First-principles data

Formula  Space group  Case  Method  Electronic density of states near the Fermi level (within about 0.2 eV) [states/eV per atom]  Fermi velocity averaged over the Fermi surface [10⁵ m/s]
PdAgNiIn  P3m1  -  optB86b-vdW  0.603  4.712
B2 ScRu  Pm-3m  (001) in-plane biaxial strain of -1.5%  PW91  0.910  5.152